DFT results

ZrNb3Fe8 [I-42d], (001) surface / DFT (r2SCAN) / surface formation energy: 2.70 J/m2
MnFe$_{2}$ [Fd$\bar{3}$m], (100) surface plane / DFT (r2SCAN) / surface formation energy: 2.33 J/m2
Na$_{4}$CdOF$_{4}$ [P4$_{2}$/m], (130) surface plane / DFT (r2SCAN) / surface formation energy: 0.45 J/m2
chalcopyrite BeSiN$_{2}$ [I$\bar{4}$2d], (110) surface plane / DFT (r2SCAN) / surface formation energy: 2.72 J/m2
Ag$_{2}$BeSiO$_{4}$ [I$\bar{4}$], (213) surface plane / DFT (r2SCAN) (remark: may be polar) / surface formation energy: 0.91 J/m2
MnFe$_{5}$ [F$\bar{4}$3m], (210) surface plane / DFT (r2SCAN) / surface formation energy: 2.16 J/m2
CuMg$_{2}$AlTe$_{4}$ [I$\bar{4}$], (110) surface plane / DFT (r2SCAN) / surface formation energy: 0.60 J/m2
MnP-type PtGe, (001) surface plane / DFT (r2SCAN) / surface formation energy: 1.10 J/m2